First-principles data

We ran HSE on S_Si–H_i in elemental silicon (charge 0, spin 1/2, about C3v symmetry, nucleus: Si with 4 Si at 2.35 to 2.36 Å, 5.88 Å from the atom with the most spin, mean of 3 alike) (remark: the cell is far too small for this state; the isotropic part lacks core polarization) and found that its isotropic ²⁹Si hyperfine coupling a is -18.2 MHz and its axial ²⁹Si hyperfine coupling b (A∥ = a + 2b) is -0.32 MHz.
When Cr_Si in 3C-carborundum (F-43m) (3C polytype, charge +1, spin 1/2, about D2d symmetry, nucleus: Si with 4 C at 1.88 to 1.90 Å, 3.1 Å from the atom with the most spin, mean of 8 alike) is calculated with r2SCAN on HSE06 geometries (remark: the isotropic part lacks core polarization), the isotropic ²⁹Si hyperfine coupling a is -28.4 MHz and the axial ²⁹Si hyperfine coupling b (A∥ = a + 2b) is -1.88 MHz.